Calculated properties

formula, system, theory, smallest angle subtended at iron by two bonded carbon atoms [deg], maximum bond angle θ(C-Fe-C) [deg]
gaseous FeBr2(CO)4⁺, "doublet, cation of: dibromotetracarbonyliron", ωB97X-D3(BJ), 92, 173